r2SCAN+rVV10 run on Ba2ScAg3Sb4 (P-4m2) finished: calculated band gap with spin-orbit coupling = 0.00 eV
r²SCAN run on V4Zn5 (I4/mmm) finished: shear modulus = 59.2 GPa, Young's modulus = 151 GPa, Poisson ratio = 0.28, density = 7.13 g/cm³, hydrostatic bulk modulus = 113 GPa, universal anisotropy index = 0.98
HSE run on Rb6VCl8 (Fm-3m) finished: calculated band gap = 3.5 eV
r²SCAN run on La5Ga3 (I4/mcm) finished: electrons per atom (filled shells, La 5d) = 2.1, band centre from the Fermi level (filled shells, La 5d) = -1.35 eV, electrons per atom (filled shells, La 4f) = 0.1, band centre from the Fermi level (filled shells, La 4f) = -0.84 eV, electrons per atom (filled shells, Ga 4s) = 1.2, band centre from the Fermi level (filled shells, Ga 4s) = -5.82 eV
r²SCAN run on BaCu3GaS4 (P3221) finished: hole mass (in the ab plane) = 1.6 m_e, hole mass (along c) = 3.0 m_e
r2SCAN+rVV10 run on RbNa2Tl3I6 (C2/m) finished: band centre from the valence band top (filled shells, I 5p) = -1.44 eV
r2SCAN+rVV10 run on RuI3 (R-3) finished: site moments (Ru) = 0.62 μB, site moments (I) = 0.07 μB
r²SCAN run on NaSn2(PO4)3 (R-3) finished: electron density of states mass = 0.51 m_e, effective density of conduction states at 300 K = 9.2e+18 per cm³, distance to the next conduction band = 0.67 eV, hole mass = 13 m_e, hole density of states mass = 15 m_e, effective density of valence states at 300 K = 1.5e+21 per cm³
r²SCAN run on Ta3CSb (Cmcm) finished: resistivity times mean free path along worst axis = 25.0 ×10⁻¹⁶ Ω m²
r²SCAN run on Na4PbPd3O8 (C2/m) finished: mean Bader charge (Na) = 0.87 e, mean Bader charge (Pb) = 2.03 e, mean Bader charge (Pd) = 1.03 e, mean Bader charge (O) = -1.08 e
r²SCAN run on MnNiRuSn (F-43m) finished: absorption of a small sphere in water (400 to 700 nm) = 14 μm²/μm³, absorption of a small sphere in water (700 to 1350 nm) = 6.5 μm²/μm³
r²SCAN run on La2Pd3AuAs4 (P-4m2) finished: reflectance (450 nm) = 48 %, reflectance (550 nm) = 47 %, reflectance (633 nm) = 46 %, reflectance (650 nm) = 45 %